Crystal  Symmetry  Case  Functional  Remark  Result
clean tungsten (110) surface  -  bis(cyclopentadienyl)dihydridomolybdenum adsorbed on a full inhibitor layer of butanethiol (bound by BuSH → C4H9* + S* + ½ H2; 2.7 per nm²), less one molecule per cell,, surface cell area 1.48 nm²  r²SCAN+rVV10  -  closest approach of the molecule's C to any surface W atom 2.16 Å; closest approach of the molecule's Mo to any surface W atom 2.64 Å; Δz of the precursor's Mo from the undisturbed layer's top heavy atom, positive above it -2.2 Å; adsorbate net charge from Bader analysis -1.54 e
InGaZnO4  P2/m, No. 10  N incorporated on the O sublattice (N_O), cation-ordered structure, O site coordinated by 3 In + 1 Zn (mean distance 2.12 Å), total magnetic moment 0 μB for q = +5 and 1 μB for q = +4  DD-r²SCAN  it has rearranged away from the named sites; an unsure charge correction  transition level (5+/4+) above E_v 0.61 eV; transition level (5+/4+) below E_c 3.48 eV
LaTe2  Pma2, No. 28  after r2SCAN structural relaxation, unit cell with b < a < c  PBEsol + Boltzmann transport with a constant mean free path  the same calculation in r2SCAN missed its lab check; without dispersion, so weakly bound layers or chains may lie too far apart; so anisotropic that a polycrystal's value can lie far from the mean  apparent carrier conc. n_Hall at 295 K (from magnitude of avg. R_H) 0.0862 ×10²² cm⁻³; Hall mobility per nanometre of carrier mean free path (T = 295 K) 5.34 cm²/(V s)
clean (110) surface of tantalum  -  etch step HBr(g) → Br (on 3 Ta) + H (on 3 Ta) (HBr breaking its H-Br bond), 1.23 nm² supercell  rev-vdW-DF2//r²SCAN+rVV10  not checked against measurements  product energy with respect to the separated reactants -3.52 eV
TiN(111) covered by a complete O layer continuing the N sublattice, with H on one third of the O atoms  -  reaction O-H* + RuCpEt(CO)2 → O-Ru(C5H5)(CO)2* + C2H6 (RuCpEt(CO)2 = dicarbonyl(cyclopentadienyl)(ethyl)ruthenium), surface cell area 0.93 nm²  optB88-vdW//r²SCAN+rVV10  r2SCAN+rVV10 missed its lab check on barriers  activation energy from the adsorbed state 2.34 eV; E_TS relative to the separated reactants 1.32 eV
decomposition of surface-bound C2H5 to surface-bound C2H4 and hydrogen adatom on Mo(111)  -  -  optB88-vdW//rev-vdW-DF2  not checked against measurements  ΔE_r (each adsorbed species calculated separately) -0.33 eV
monoclinic HfO2  P21/c  F on O's site next to a vacancy of O, charge +1, on the O site with 4 Hf at 2.14 to 2.25 Å and the O site with 3 Hf at 2.04 to 2.14 Å, atom: Hf with 5 O at 2.04 to 2.19 Å and 1 F at 2.15 Å, 2.1 Å from the defect  PBEsol ΔSCF on r²SCAN geometries  such values missed their lab check, which had only other elements; the frozen core may make Hf's shifts 10 to 20% too large  binding-energy shift of the Hf 4f photoemission peak from its position in the defect-free material -0.03 eV
As substituting for Si at the Σ19 (331)[1-10] symmetric tilt grain boundary in diamond-cubic Si  -  substituting on the most open Si site, charge +1, one solute atom per 0.97 nm²  r²SCAN  not checked against measurements; no finite-size charge correction  solute binding energy relative to a substitutional site in bulk Si, negative if bound 0.05 eV
pseudomorphic Nb film on the bare Ti-terminated TiN(111) surface  -  -  rev-vdW-DF2  the same calculation in r2SCAN+rVV10 missed its lab check on wetting; the slab's magnetism may be an artefact  film growth energy per atom for ML 1 with unstrained bulk metal as the reference (negative sign = wetting) 0.17 eV; energy per atom to add ML 2, referenced to strain-free bulk metal 0.04 eV; energy per atom to add ML 3, referenced to strain-free bulk metal 0.08 eV; change in surface free energy from the first ML at 0 K, with the metal chemical potential set to the bulk metal 0.36 J/m2
single N_Si defect 3.1 Å beneath the Si-terminated (111) surface of C54-TiSi2  -  lattice constants ordered a < b < c, nitrogen displaced from the site upon relaxation  r²SCAN+rVV10 on rescaled rev-vdW-DF2 geometries  the same calculation in rev-vdW-DF2 missed its lab check on pure metals; the clean surface is partly reconstructed; a host atom moved far off its site  substitution energy E_sub with NH3 gas minus 3/2 H2 as the N reservoir and solid Si as the Si reservoir 2.38 eV
a free-standing (100) film of 10 cation layers cut from tetragonal (P42/nmc) ZrO2  -  indexed on a 3.6 × 3.6 × 5.2 Å cell, bare  r²SCAN on r²SCAN+rVV10 geometries  not checked against measurements  bulk energy difference ΔE, parent phase minus monoclinic (P21/c) phase 79.8 meV per cation
(Lu, Nb)-codoped t-HfO2 (P42/nmc) with dopants on 6.25% and 6.25% of cation sites, respectively  -  stress-free, Hf28Lu2Nb2O64 SQS supercell, one configuration  r²SCAN  the same calculation in r2SCAN+rVV10 missed its lab check; the tetragonal cell is distorted, and is tetragonal only on average; the cell is held, and may deform if free; functionals disagree widely  mean static dielectric constant at fixed strain 67.5; lowest eigenvalue of the clamped static dielectric tensor 21.3; intermediate principal static κ at fixed strain 52.6; highest principal static k value at fixed strain 128.7
gaseous GaH  -  name: gallium monohydride  B2GP-PLYP-D3(BJ)//ωB97X-D3(BJ)  -  vertical ionization potential 8.37 eV
cyclo[CH2CHCHCHCHCH]* → C6H6* + H* on Ru(10-15)  -  -  harmonic transition-state theory on r²SCAN+rVV10//rev-vdW-DF2  the same calculation in rev-vdW-DF2 missed its lab check on barriers  log₁₀ of the forward rate constant k_f (s⁻¹) at 200 °C 10.3; log₁₀ of the forward rate constant k_f (s⁻¹) at 300 °C 10.7; log₁₀ of the forward rate constant k_f (s⁻¹) at 400 °C 11.0; log₁₀(k_−1/s⁻¹), reverse step, per site with θ = 1 for each reacting adsorbate, T = 300 °C 4.0
SiC  P6_3mc, No. 186  nickel replacing silicon at the carbon-core 30° Shockley partial basal dislocation, 4H polytype, Burgers vector 1/3⟨1-100⟩, line along ⟨11-20⟩, glide plane (0001), core structure: glide set, with its core atoms paired along the line, one defect per 12.3 Å of line  HSE06 on r²SCAN geometries  the same calculation in r2SCAN missed its lab check in Si  dislocation binding energy of the defect with charge -1, positive if attractive 1.26 eV; dislocation binding energy of the defect with charge 0, positive if attractive 1.61 eV
gaseous OsI3  -  name: osmium triiodide  B2GP-PLYP-D3(BJ)//ωB97X-D3(BJ)  not checked against measurements  vertical ionization potential 8.02 eV; AIE 7.65 eV; adiabatic electron affinity EA_ad 3.00 eV
bulk crystalline GaN with a wurtzite lattice  -  lattice relaxed to vanishing stress  HSE06 on r²SCAN+rVV10 geometries  not checked against measurements  calculated band gap 3.25 eV
MgO  Fm-3m  C on O's site, charge +4, C relaxed off the site, like an interstitial beside a vacancy, no free-carrier scattering, 1e20 defects/cm³  r²SCAN + T-matrix and Boltzmann transport  this method missed its lab check on dopants that give free carriers  κ_lat at 300 K with the defects modeled as pure mass disorder 53.5 W/mK
HfZrO4  Pc  vacancy of O next to a vacancy of Zr, polar orthorhombic phase, Hf and Zr in alternate (001) planes, charge -3, spin 1/2, on the O site with 1 Hf and 2 Zr at a mean 2.11 Å, about C1 symmetry, nucleus: O with 2 Zr at 2.09 to 2.27 Å and 2 Hf at 2.12 to 2.25 Å, 2.09 Å from the atom with the most spin  r²SCAN on HSE06 geometries  in a test radical the isotropic part was over 25% off the all-electron value  ¹⁷O A_iso -15.7 MHz; ¹⁷O dipolar hyperfine coupling T (A∥ = a_iso + 2T) -2.15 MHz
HfCl3 + Cl channel of gas-phase HfCl4 dissociation  -  -  PBE0-D3(BJ)//ωB97X-D3(BJ)  not checked against measurements  bond cleavage energy at 0 K 5.18 eV
As replacing Si at the (112)[1-10] STGB in C11b WSi2  -  substitutional at a Si site 2.8 Å from the GB plane, one solute per 0.82 nm²  r²SCAN  not checked against measurements  E_seg relative to a substitutional site in bulk WSi2 (negative if bound) -0.25 eV
fcc Cu  -  diffusion of the Co_Cu-v_Cu complex, path: the lowest for long-range travel  r²SCAN  a rival form or path lies close; the same calculation in PBEsol missed its lab check  ΔP_min, lowest principal value of the transition-state elastic dipole tensor less the orientational average of the ground-state one (P > 0 for expansion) -0.9 eV; middle eigenvalue of ΔP = P_saddle − ⟨P_ground state⟩, with ⟨ ⟩ the average over orientations (positive for lattice expansion) 0.1 eV; largest principal value of the saddle-point elastic dipole tensor relative to the orientationally averaged ground-state dipole tensor (positive for lattice expansion) 5.9 eV
amorphous Si3N4 with 4.3 NH2 and 4.3 NH per nm²  -  reaction Ru(dmbd)(CO)3 → Ru(dmbd)(CO)2* + CO (Ru(dmbd)(CO)3 = tricarbonyl(2,3-dimethylbutadiene)ruthenium) at a full inhibitor layer of butanal (bound by butanal → C4H8O*; 0.9 per nm²), 1.16 nm² cell, gas at 10 Pa  transition-state theory on HSE06-D3(BJ)//r²SCAN+rVV10  not checked against measurements; from a constrained structure, not a true saddle; its edge-sharing tetrahedra may be unusually reactive; one patch of a glass that a learned potential made; the constraint may raise the top; the slab has a lower form; the true top may be higher; with estimated vibrations  Arrhenius activation energy E_a with the adsorbed state as initial state, T = 250 °C 1.83 eV; log10 k_fwd (k_fwd in s⁻¹, adsorbed reactant) at 250 °C -3.5; log10 of the reactive sticking coefficient at 250 °C -14.8
one N atom replacing one O atom in amorphous Ga-Zn oxide (Ga:Zn atomic ratio 1:5)  -  charge 0, with N bonded to Zn at 1.89 Å, Zn at 1.95 Å, Zn at 1.96 Å, Zn at 2.14 Å  r²SCAN  a learned potential made the glass  net atomic charge of that N from Bader analysis -1.20 e
an isolated pair of neutral Al and Cl atoms  -  lowest electronic state found, relative to the separate atoms  scalar-relativistic PBE0  not checked against measurements  interaction potential at an internuclear distance of 0.9 Å 91.10 eV; interaction potential at an internuclear distance of 1 Å 62.50 eV; interaction potential at an internuclear distance of 1.1 Å 41.74 eV; interaction potential at an internuclear distance of 1.2 Å 26.34 eV; interaction potential at an internuclear distance of 1.3 Å 15.34 eV; interaction potential at an internuclear distance of 1.4 Å 7.782 eV
gaseous Zr(SH)2  -  name: bis(sulfanyl)zirconium  ωB97X-D3(BJ)  a ground state's spin is unsure  net Hirshfeld charge on the Zr atom 0.39 e; charge per SH group (Hirshfeld) -0.19 e; Zr Hirshfeld spin population 1.90; Hirshfeld spin population on each sulfanyl ligand 0.05
amorphous In-Ga-Zn oxide (In:Ga:Zn = 2:1:1)  -  Zn atom (bonded to 4 O; 3.62 Å from the defect) at an O vacancy (charge 0; the missing O was bonded to 1 In and 2 Ga; nearest metals In at 1.5 Å, Ga at 1.7 Å, Ga at 2.8 Å, Zn at 3.2 Å and Zn at 3.3 Å)  r²SCAN  not checked against measurements; a learned potential made the glass; with the core hole its sign may differ  initial-state Zn 1s core-level binding energy shift relative to the Zn average in the defect-free film 0.10 eV; change in the atom's initial-state Zn 1s binding energy on introducing the defect 0.10 eV
bare W(110) surface versus an amorphous Si3N4 surface with 4.3 NH2 per nm² and 4.3 NH per nm²  -  initial uptake of tricarbonyl(cycloheptatriene)molybdenum after the inhibitor aniline (100 Pa; a layer with a one-molecule gap in each cell wherever it stays), partial pressure of the precursor: 10 Pa  transition-state theory on r²SCAN+rVV10 (no better than guessing on published processes)  this method missed its lab check on sticking probabilities; first steps on ideal surfaces, not a film's selectivity; one patch of a glass that a learned potential made; the slab has a lower form; this approach missed its lab check on selectivity; uptake on W(110) may be too high  log10 of the W(110)/Si3N4 uptake rate ratio at 150 °C 13.5; log10 of the W(110)/Si3N4 uptake rate ratio at 250 °C 12.0; log10 of the W(110)/Si3N4 uptake rate ratio at 350 °C 11.0
an isolated pair of neutral Ne and Pb atoms  -  lowest electronic state found  scalar-relativistic r²SCAN  -  gap from the lowest to the next electron configuration found with the atoms 0.9 Å apart 0.49 eV; gap from the lowest to the next electron configuration found with the atoms 1 Å apart 0.50 eV; gap from the lowest to the next electron configuration found with the atoms 2.4 Å apart 0.73 eV; gap from the lowest to the next electron configuration found with the atoms 2.6 Å apart 0.48 eV; gap from the lowest to the next electron configuration found with the atoms 2.8 Å apart 0.31 eV
gas-phase reaction Al2Cl6 → 2 AlCl3  -  -  CCSD(T)//PBE0-D3(BJ)  -  enthalpy of dissociation at 298 K 126.2 kJ/mol
clean Ru(0001) vs. SiOCH modelled as methylated a-SiO2 with 2.8 Si-CH3/nm² and 1.4 OH/nm²  -  initial uptake of bis(ethylcyclopentadienyl)ruthenium after the inhibitor acetic acid (100 Pa; a full layer wherever it stays), partial pressure of the precursor: 10 Pa  transition-state theory on optB88-vdW//r²SCAN+rVV10 (no better than guessing on published processes)  r2SCAN+rVV10 missed its lab check on sticking probabilities; first steps on ideal surfaces, not a film's selectivity; one patch of a glass that a learned potential made; the slab may have a lower form; this approach missed its lab check on selectivity; uptake on Ru(0001) is rough  log10 of the Ru(0001)/SiOCH uptake rate ratio at 150 °C -17.5; log10 of the Ru(0001)/SiOCH uptake rate ratio at 250 °C -15.3; log10 of the Ru(0001)/SiOCH uptake rate ratio at 350 °C -13.7
boron at the symmetric [1-10] tilt boundary Σ3 (112) of fcc iridium  -  interstitially segregated, 1.38 solute atoms per square nanometre  PBEsol + spin-orbit coupling + Landauer transport  the same calculation in r2SCAN missed its lab check on pure metals' clean boundaries; may not be converged  RA_doped − RA_clean -0.028 fΩ m²; specific resistance (resistance × area) 0.573 fΩ m²; 1 − T̄ (T̄ = mean electron transmission probability) 52.2 %; Landauer conductance per unit area 0.9096 ×10¹⁵ S/m²